Calculated properties

crystal; space group; functional; result
NaLi2(CO3)2; P-1, no. 2; HSE06 hybrid DFT; size of the largest magnetic moment inside any oxygen atomic sphere 0.14 μB
VAs; P-6m2, no. 187; r2SCAN meta-GGA; mean imaginary part of the interband dielectric function from 800 to 2500 nm 39